Calculated properties

1. ilmenite NiTiO₃ (R3̄): PBE+U top Γ-point phonon frequency ν_max with the long-range dipole-dipole (LO-TO) correction 745 1/cm
2. brucite Mg(OH)₂ (P3̄m1): DFT (PBEsol) top Γ-point phonon frequency ν_max with the long-range dipole-dipole (LO-TO) correction 3701 1/cm
3. tetragonal NdVO₄: PBE+D3 top Γ-point phonon frequency ν_max with the long-range dipole-dipole (LO-TO) correction 929 1/cm
4. fluorite CdF₂ (Fm3̄m): RPBE top Γ-point phonon frequency ν_max with the long-range dipole-dipole (LO-TO) correction 342 1/cm, Γ-point LO phonon wavenumber 342 1/cm; vs measured: zone-centre LO phonon 403 cm⁻¹ (fluorite, 80 K)